First-principles data

compound, symmetry, case, method, E_form [eV]
Y4C7, "P2_1/c, monoclinic", "neutral missing carbon atom (v_{C}), 4e site (0.41, 0.1, 0.64), under C-rich conditions", r2SCAN, 1.27
ZrTi7N8, "Fm-3m, cubic", "neutral missing zirconium atom (v_{Zr}), Zr-rich", r2SCAN, 2.53
BaBAsO5, "P3_121, trigonal", "neutral missing arsenic atom (v_{As}), As-rich", r2SCAN, 7.69
La3Ir2, "R-3, rhombohedral", "neutral missing lanthanum atom (v_{La}), 3a site (0, 0, 0), La-rich conditions", r2SCAN, 0.66
Gd5Ru2O12, "C2/m, monoclinic", "neutral missing ruthenium atom (v_{Ru}), Ru-rich", r2SCAN, 5.87
SnGeO4, "I4_1md, tetragonal", "neutral missing tin atom (v_{Sn}), Sn-rich", r2SCAN, 11.21
Sc2Se2S, C2/m, "neutral S vacancy, S-rich", r2SCAN, 3.59
MnNb3Se6, P6322, "neutral Se vacancy, Se-rich", r2SCAN, 3.43
Zn4V2O9, "P2_1, monoclinic", "neutral missing vanadium atom (Va_{V}), 2a site (0.47, 0.68, 0.97), V-rich conditions", r2SCAN, 11.81
Bi7Ta3O18, "P1, triclinic", "neutral missing oxygen atom (v_{O}), 1a site (0.74, 0.53, 0.06), O-rich conditions", r2SCAN, 3.12
MnV2TeO7, "P-1, triclinic", "neutral missing oxygen atom (Va_{O}), Wyckoff position 2i (0.29, 0.73, 0.94), O-rich limit", r2SCAN+U, 3.22
gamma-SrRh2As2, -, "neutral missing arsenic atom (v_{As}), As-rich", r2SCAN, 1.84
Ca2Cu9Zn3, "C222, orthorhombic", "neutral missing calcium atom (v_{Ca}), Ca-rich", r2SCAN, 2.20
potassium nitrite (KNO2), "Cm, monoclinic", "neutral missing oxygen atom (v_{O}), O-rich", r2SCAN, 2.45
platinum disulphide (PtS2), "R-3m, rhombohedral", "neutral missing platinum atom (v_{Pt}), Pt-rich", r2SCAN+rVV10, 4.14
stannite-type copper cadmium tin sulphide, -, "neutral missing cadmium atom (v_{Cd}), Cd-rich", r2SCAN, 1.95
LaMn2Ge2, "I4/mmm, tetragonal", "neutral missing lanthanum atom (v_{La}), La-rich", r2SCAN, 4.09
BaPdSi, "P2_13, cubic", "neutral missing silicon atom (v_{Si}), Si-rich", r2SCAN, 2.52
indium sesquioxide (In2O3), "Pbcn, orthorhombic", "neutral missing oxygen atom (v_{O}), Wyckoff position 4c at (0, 0.96, 0.25), O-rich limit", r2SCAN, 3.69
EuMgH4, "Cmc2_1, orthorhombic", "neutral missing europium atom (v_{Eu}), Eu-rich", r2SCAN, 2.73
FeGe2, I4/mcm, "neutral Ge vacancy, Ge-rich", r2SCAN, 1.21
indium pyrosilicate (In2Si2O7), "C2/m, monoclinic", "neutral missing silicon atom (v_{Si}), Si-rich", r2SCAN, 14.12
ZnMo2O4, Fd-3m, "neutral Mo vacancy, Mo-rich", r2SCAN+U, 2.72
AgHg2AlS4, "I-42m, tetragonal", "neutral missing sulfur atom (v_{S}), S-rich", r2SCAN, 1.90